Calculated properties

adsorbate-free Ge(100) with buckled Ge-Ge dimers in a p(2×2) arrangement, surface Ge atom (bonded to 3 Ge, and to Ge of the adsorbate; 0.4 Å below the adsorbate-free surface's top heavy atom) beside reacted GeCl4 (split into Cl2Ge (on Ge) and 2 × Cl (on Ge)), adsorbate coverage of 0.78 per nm² by r2SCAN on r2SCAN+rVV10 geometries (remark: other products may be lower) -> initial-state Bader charge of Ge (no core hole) -0.05 e, final-state Bader charge of Ge, including the core-hole charge -0.39 e
monoclinic HfO2 (P21/c), Si on Hf's site next to interstitial Cu, charge +2, spin 1/2, about C1 symmetry, nucleus: O with 1 Cu at 1.92 Å and 3 Hf at 2.13 to 2.17 Å, 1.92 Å from the atom with the most spin by HSE -> a$_{iso}$(¹⁷O) -27.4 MHz, electron–nuclear dipolar coupling constant T for ¹⁷O (A∥ = A$_{iso}$ + 2T) -13.5 MHz, ¹⁷O quadrupole coupling constant -2.76 MHz, η$_Q$ 0.50, net unpaired spin inside the atomic Voronoi polyhedron 0.071 electrons, atomic s spin population ρ$_s$ (PAW sphere) 0.004 electrons
surface reaction MoO$_2$Br$_2$_ads → MoOBr$_2$_ads + O_ads on Mo(110) with 23.2 × 10¹⁴ cm⁻² of preadsorbed B, slab area 1.12 × 10⁻¹⁴ cm² per cell by optB88-vdW//rev-vdW-DF2 (remark: the same calculation in rev-vdW-DF2 missed its lab check on clean surfaces' barriers; a ligand has nearly left the adsorbed molecule) -> E$_a$ from the adsorbed reactant 0.26 eV
an extra Ar atom in amorphous Ru50Ta50, mean over cells by r²SCAN (remark: not checked against measurements; the chain of hops may not join up in DFT; a learned potential made the glass) -> zero-point correction to the activation energy of permeation (from Ar gas) 0.03 eV
a-InZnO (In:Zn = 1:5), O atom (bonded to 4 Zn; 3.44 Å from the defect) at interstitial H (charge +1; as a hydroxyl; nearest metals Zn at 2.4 Å, Zn at 2.4 Å, Zn at 2.5 Å, Zn at 2.6 Å and Zn at 2.7 Å) by r²SCAN (remark: such values missed their lab check; a learned potential made the glass; includes a lasting rearrangement of the glass) -> nuclear quadrupole coupling constant C_Q of ¹⁷O -2.11 MHz, asymmetry parameter η of the electric field gradient tensor 0.46
O vacancy with added 2 F near the interface of SiO2 on Si0.75Ge0.25(110) strained to Si, 0.3 Å deep in a-SiO$_2$, measured from interface 1 by HSE (remark: one site in one model; not checked against measurements) -> total energy gain from adding 2 free F atoms, charge state 0 throughout 9.58 eV, dissociation energy into 2 free F atoms, Fermi level at the VBM of Si$_{0.75}$Ge$_{0.25}$ 9.58 eV, dissociation energy into 2 free F atoms, Fermi level at midgap of Si$_{0.75}$Ge$_{0.25}$ 9.58 eV, binding energy relative to 2 free F atoms (positive if bound), Fermi level at the CBM of Si$_{0.75}$Ge$_{0.25}$ 9.58 eV
aqueous conversion of [Ta(C9H6NO)(OH)4] (distorted octahedral, singlet, ligand bound by 1 phenolic O and 1 ring N) to [Ta(C9H7NO)(OH)5] (octahedral, singlet, ligand bound by 1 phenolic O, protonated at ring N), balanced by liquid water; ligand, in any protonation state: 8-hydroxyquinolinate by PBE0-D3(BJ)/SMD//B3LYP-D4 with no outer waters (remark: not checked against measurements) -> ΔG⦵ at 25 °C 27.0 kJ/mol
A-La$_2$O$_3$, fluorine-nitrogen pair (F$_{O}$–N$_{O}$), charge -1, spin 1/2, on the O site with 6 La at a mean 2.73 Å and the O site with 4 La at a mean 2.39 Å, about Cs symmetry, nucleus: La with 6 O at 2.37 to 2.97 Å and 1 N at 2.40 Å, 3.82 Å from the atom with the most spin by HSE (remark: this charge is never the stable one; the defect's images may have set the spin's place) -> net unpaired spin inside the atomic Voronoi polyhedron 0.091 electrons, atomic s spin population ρ$_s$ (PAW sphere) 0.001 electrons, p-projected spin magnetization within the atom's PAW sphere 0.003 electrons, integrated d spin density inside the atomic PAW sphere 0.036 electrons, f-orbital spin population in the atom's PAW sphere 0.011 electrons
rock salt MgO, substitutional gold on the magnesium site (Au$_{Mg}$), charge state -1 by r²SCAN (remark: such values missed their lab check) -> O 1s core-electron binding energy shift ΔCEBE referenced to defect-free bulk (initial-state model, mean of 6 atoms at a distance of 2.3 Å from the defect centre) -0.64 eV
the reaction Ni(PF3)4(g) + SiH3Cl(g) → NiSi(s) + 4 PF3(g) + H2(g) + HCl(g) by CCSD(T) with measured sublimation enthalpies and rev-vdW-DF2's formation energy of the solid -> reaction enthalpy at 298 K 1.31 eV
bismuth interstitial in hydrogenated silicon nitride glass (SiN:H), 20 at.% hydrogen, E$_F$ at midgap by r²SCAN (remark: not checked against measurements; the glass is a bond-switching model; no lower charge was tried) -> thermodynamically stable charge state 0.00 e
bare TiO$_2$ anatase (101) surface, B atom (bonded to 3 F, and to O of the surface) of intact adsorbed BF3, adsorbate coverage of 0.86 per nm² by r2SCAN+rVV10 -> length of the shortest boron–fluorine bond 1.35 Å, d$_{max}$(B–F) 1.54 Å, B–O bond length to the surface 1.48 Å, z − z(top heavy atom of the adsorbate-free surface) 1.5 Å